At the harmonic transition-state theory on rev-vdW-DF2 level, the NH3* + Br* -> NH2* + HBr* step on the Al-terminated Al3Ti(110) slab (remark: this method missed its lab check on barriers; a lower path, on which other bonds change too, may exist; a lower minimum lies just before the saddle) shows a log₁₀(k1/s⁻¹), forward step, per site with θ = 1 for each adsorbed reactant, T = 200 °C of -1.7, a log₁₀(k1/s⁻¹), forward step, per site with θ = 1 for each adsorbed reactant, T = 300 °C of 0.6 and a log₁₀(k1/s⁻¹), forward step, per site with θ = 1 for each adsorbed reactant, T = 400 °C of 2.3.